Calculations on the band of the Si-O stretch of O bonded to B and Si (mixed with the B-Cl stretch of Cl bonded to B; one mode per cell) at the reacting site after the step O-SiMe3* + BCl3 → O-BCl2* + SiMe3Cl (earlier: SiMe3(NMe2) binds at O-H and loses NMe2 as HNMe2) on α-cristobalite SiO$_{2}$(101) surface with 4.9 single silanol groups per nm² (1.6 nm² cell) with rev-vdW-DF2 (remark: not checked against measurements; the product may have lower forms) yield an out-of-plane IR intensity per cell of 0.1 km/mol.